{"compound": "BaNiO6Os", "space_group": "P312", "method": "r2SCAN+U", "ρ [g/cm3]": 6.03}
{"compound": "BaBiFSr", "space_group": "P2_1/c", "system": "nonmagnetic calculation", "method": "r2SCAN", "volume [Å3/atom]": 33.7}